## wurtzite AlN [P63mc], pair made of substitutional Be on the Al site and substitutional Mg on the Al site (Be_{Al}–Mg_{Al}), charge -1, spin 1/2, about Cs symmetry, nucleus: N with 1 Be at 1.83 Å, 2 Al at 1.90 Å and 1 Mg at 2.20 Å, with the most spin
r2SCAN on HSE06 geometries results
remark: in a test radical the isotropic part was over 25% off the all-electron value
isotropic hyperfine parameter A_iso of ¹⁴N: 37.0 MHz
dipolar hyperfine coupling T of ¹⁴N (A∥ = A_iso + 2T): 29.6 MHz

## h-BN [P63/mmc], pair made of substitutional Si on the B site and the B vacancy (Si_{B}–V_{B}), at the measured lattice, charge -1, spin 1/2, about C1 symmetry, nucleus: N with 2 B at 1.40 Å, with the most spin
PBEsol on HSE06 geometries results
isotropic hyperfine parameter A_iso of ¹⁴N: 81.1 MHz
dipolar hyperfine coupling T of ¹⁴N (A∥ = A_iso + 2T): 25.4 MHz
¹⁴N quadrupole coupling constant e²qQ/h: 1.32 MHz
net spin within the atom's Voronoi cell: 0.524 electrons